Calculated properties

Formula & Space group & experimental value & Method & Spectral reflectance at 589 nm [%] & 589 nm refractive index & k at 589 nm & 193 nm refractive index & k at 193 nm \\
\hline
tungstia & P6/mmm & WO3 (P21/c): refractive index = 2.3 & DFT (r2SCAN) & 31.11 & 3.377 & 0.671 & 1.472 & 1.028 \\